Formula & Case & Method & Remark & PAW-sphere p spin population of the atom [electrons] \\
\hline
monoclinic ZrO$_2$ & Ga–F complex (Ga$_\text{Zr}$–F$_\text{O}$), charge +1, spin 1/2, on the O site with 3 Zr at a mean 2.09 Å, about C1 symmetry, nucleus: O with 3 Zr at 2.03 to 2.18 Å, 2.91 Å from the atom with the most spin & HSE & a lower, rearranged state exists & 0.023 \\
m-HfO$_2$ & Tc substitutional on Hf, charge +1, spin 1, about C1 symmetry, nucleus: O with 1 Tc at 1.97 Å and 2 Hf at 2.11 to 2.15 Å, 1.97 Å from the atom with the most spin & HSE & - & 0.072 \\